Task: estimate the DFT-HSE06 result for the Ga_Al defect (next to 8 Al, 2 Sc and 2 Ti) in ScTiAl6 intermetallic (P4/mmm, #123) (1 in 24).
Answer: energy of substitution -0.01 eV

Task: estimate the MS-B86bl result for TiAu4 intermetallic (I4/m, #87).
Answer: density of states N(E) averaged over approximately EF ± 0.2 eV 0.608 states/eV per atom

Task: estimate the DFT-PBEsol result for the (001) surface of Ru2CuAl3 intermetallic (Pmma, #51) (12.6 Å film).
Answer: E_surf 1.54 J/m^2

Task: estimate the DFT-r2SCAN result for Mg3HfCo8 intermetallic (P3m1, #156).
Answer: cell parameter a 4.827 Å and c 7.893 Å

Task: estimate the DFT (LDA) result for HgTeSe2 (C2/m, #12) (remark: doubtful: it includes the strain energy of another functional's geometry).
Answer: ΔHf -0.07 eV per atom

Task: estimate the DFT-r2SCAN result for Ba4MnCuSi6 (Fmm2) (remark: not the ground state).
Answer: net magnetization 0.35 μB/atom

Task: estimate the DFT-PBEsol result for the V_Ga⁰ defect (site 2 of 3) in ZrCu6Ga6 intermetallic (C2/m, #12) (26-atom cell).
Answer: density of states N(E) averaged over approximately EF ± 0.4 eV 0.332 states/eV per atom

Task: estimate the vdW-DF-C09 result for the Cs_Rb⁰ defect (site 1 of 3) in CsRb3Cd2Sn2 intermetallic (Pm, #6) (32-atom cell, from the pure elements) (remark: doubtful: it includes the strain energy of another functional's geometry).
Answer: defect formation energy -0.17 eV

Task: estimate the LAK result for Cd substituting for In (site 2 of 2) in In2B5N7 (Cm) (16.7% Cd) (remark: doubtful).
Answer: total magnetization of the cell 0.333 μ_B and maximum site-projected spin moment 0.084 μ_B

Q: What does DFT (LDA) give for the Bi_S defect (site 2 of 6) in Cd4Mg3S6Se (Cm, #8) (1 in 12) (remark: doubtful: it includes the strain energy of another functional's geometry)?
A: The energy of substitution is 4.20 eV.

Task: estimate the DFT-PBEsol result for the (001) surface of silver sulfide (AgS2) (Pa-3, #205) (12.2 Å film).
Answer: E_surf 0.30 J/m^2

Q: What does DFT-HSE06 give for lutetium nickel gallium germanide (Lu3NiGa2Ge3) (P-62m, #189) (remark: doubtful: it includes the strain energy of another functional's geometry)?
A: The ΔHf is -0.60 eV per atom.

Q: What does r²SCAN+D3(BJ) give for the V_Cs⁰ defect in cesium lutetium silver chloride (Cs2LuAgCl6) (Fm-3m, #225) (40-atom cell)?
A: The total magnetization of the cell is 1 μ_B and the maximum site-projected spin moment is 0.117 μ_B.

Task: estimate the EAM (force field) result for the (110) surface of ZrAg5 intermetallic (P4/mmm, #123) (6.2 Å film).
Answer: E_surf 1.14 J/m^2

Q: What does r²SCAN+rVV10 give for the V_B⁰ defect in titanium iron rhodium boride (Ti2FeRh5B2) (P4/mbm, #127) (40-atom cell) (remark: doubtful)?
A: The spin polarization around the Fermi energy is -9.40 % and the total magnetization of the cell is 20.33 μ_B.

Q: What does DFT-PBEsol give for the V_P⁰ defect in SnY4PTe2 (P2/m, #10) (32-atom cell, from the pure elements)?
A: The defect formation energy is 4.07 eV.